r²SCAN+rVV10 predicts that antimony trifluoride (space group P4/nmm, No. 129) has a theoretical direct gap Eg,dir with spin-orbit coupling included of 3.58 eV.
r2SCAN gives V2CSe (space group P63/mmc, No. 194) a shortest V–C distance of 2.08 Å and a shortest V–Se distance of 2.59 Å.
r2SCAN predicts that Ca6Ag5Al (space group Immm, No. 71) has a 4d orbital population per Ag atom (occupied states) of 9.9, a centroid of the occupied Ag 4d PDOS (EF = 0) of -4.97 eV, a 3p orbital population per Al atom (occupied states) of 3.4 and a centroid of the occupied Al 3p PDOS (EF = 0) of -1.22 eV.
r2SCAN predicts that MgCo5Zn7 (space group Imm2, No. 44) has a resistivity × MFP, worst axis of 21.0 ×10⁻¹⁶ Ω m² and a charge-current spin polarization Pj of 86 %.
HSE06 gives SrMgNiF6 (space group P-31c, No. 163) a theoretical band-gap energy of 6.64 eV.
HSE06 gives RbSnAs (space group P63mc, No. 186) a theoretical Eg (direct) of 0.77 eV, a theoretical energy gap including spin-orbit interaction of 0.71 eV and a theoretical direct gap Eg,dir with spin-orbit coupling included of 0.74 eV.
r2SCAN predicts that Cs3NaRe6(CN)6S8 (space group Pmna) has an average Bader volume of Cs of 39.5 Å³, an average Bader volume of Na of 9.9 Å³, an average Bader volume of Re of 13.3 Å³, an average Bader volume of C of 12.5 Å³, an average Bader volume of N of 24.2 Å³ and an average Bader volume of S of 29.0 Å³.
HSE06 predicts that Cs2ZrGe2O7 (space group C2/c, No. 15) has a theoretical Eg (direct) of 5.81 eV and a theoretical energy gap including spin-orbit interaction of 5.81 eV.
r2SCAN gives Ca8Pd2Sn (space group C2/m, No. 12) a density of states at the Fermi level with spin-orbit coupling of 0.49 per eV per atom.
r²SCAN+U gives Co2InSnO6 (space group R3) a 3d orbital population per Co atom (occupied states) of 7.1, a band center ε_3d − E_VBM of occupied Co states of -2.36 eV, a 5s orbital population per In atom (occupied states) of 0.5, a band center ε_5s − E_VBM of occupied In states of -5.30 eV, a 5p orbital population per In atom (occupied states) of 0.7 and a band center ε_5p − E_VBM of occupied In states of -3.91 eV.
r²SCAN+rVV10 predicts that KPbBiCl6 (space group P-31c, No. 163) has an EFG Vzz (K) of 0.41 ×10²¹ V/m², a (Vxx − Vyy)/Vzz at the K site of 0.00, a modulus of the potassium nuclear quadrupole coupling e²Qq/h of 0.593 MHz, a highest ν_NQR(K) of 0.296 MHz, an EFG Vzz (Pb) of 5.88 ×10²¹ V/m² and a (Vxx − Vyy)/Vzz at the Pb site of 0.00.
r²SCAN + SOC predicts that InGaVF6 (space group P312) has a V orbital moment for magnetization along the c axis of -0.028 Bohr magnetons and a m_orb(V) for M ∥ a of -0.026 Bohr magnetons.
r2SCAN gives V2RhPt9 (space group P4/mmm, No. 123) an average Bader volume of V of 9.1 Å³, an average Bader volume of Rh of 13.7 Å³ and an average Bader volume of Pt of 16.2 Å³.
r²SCAN+rVV10 gives Po2Se3S (space group C2/m) a theoretical Eg (direct) of 0.72 eV and a theoretical energy gap including spin-orbit interaction of 0.16 eV.
r²SCAN+rVV10 predicts that Cs2UNp2Te6 (space group C2/m, No. 12) has a U magnetic moment of 2.30 Bohr magnetons and a Np magnetic moment of 3.78 Bohr magnetons.
r2SCAN predicts that Np2Rh2In (space group P4/mbm, No. 127) has a shear modulus of elasticity of 33.8 GPa, an elastic modulus of 91.5 GPa, a Poisson's ratio ν of 0.35, a density ρ of 12.3 g/cc, a bulk modulus of 105 GPa and a universal elastic anisotropy (AU) of 0.15.
r2SCAN gives PdP2O7 (space group P21/c) a theoretical Eg (direct) of 1.31 eV.
r2SCAN predicts that Ca5CrN5 (space group C2/m) has an electron DOS mass mde of 1.3 m₀, a conduction band effective density of states Nc at 300 K of 3.8e+19 cm^-3, a gap to the next-higher conduction band of 0.52 eV, a hole mass of 1.7 m₀, a mh* (DOS) of 4.8 m₀ and a NV (300 K) of 2.7e+20 cm^-3.
r²SCAN+U predicts that K2UBr5 (space group Pnma, No. 62) has a shortest U–Br distance of 2.96 Å and a shortest K–Br distance of 3.34 Å.
r2SCAN predicts that Ca2Ag3AlGe4 (space group P-4m2) has a bare Drude plasma energy of 4.65 eV, a lowest bare plasma energy over all polarisations of 1.51 eV, an energy of the lowest plasmon mode of 13.74 eV, a solar absorptance of an opaque sample of 43 %, a VLT (10 nm film) of 28 % and a width of the hyperbolic region of 0.76 eV.
r2SCAN gives La3Ga2Si4 (space group C2/m, No. 12) a stiffness coefficient c44 of 37.4 GPa, a stiffness coefficient c55 of 30.8 GPa, a stiffness coefficient c66 of 66.5 GPa, a stiffness coefficient c15 of -16.8 GPa, a stiffness coefficient c25 of -4.9 GPa and a stiffness coefficient c35 of -12.8 GPa.
r²SCAN+rVV10 shifted to the HSE06 gap gives CsHfSe2F (space group P21/m, No. 11) a long-wavelength refractive index of 2.28, an optical dielectric constant of 5.19, a RI at 589 nm of 2.53, a zero-frequency electronic birefringence Δn(0) of 0.500, an optical anisotropy Δn (589 nm) of 0.854 and a direct absorption onset at α = 1 μm⁻¹ of 2.49 eV.
r2SCAN gives La3Pd2Al7 (space group R-3m, No. 166) an average partial charge on lanthanum by Bader partitioning of 1.21 e, an average partial charge on palladium by Bader partitioning of -2.17 e and an average partial charge on aluminum by Bader partitioning of 0.10 e.
r²SCAN+rVV10 shifted to the HSE06 gap gives CdSb2 (space group I4122, No. 98) a long-wavelength refractive index of 4.25, an optical dielectric constant of 18.1, a RI at 589 nm of 5.78, a zero-frequency electronic birefringence Δn(0) of 0.008, an optical anisotropy Δn (589 nm) of 0.227 and a direct absorption onset at α = 1 μm⁻¹ of 0.86 eV.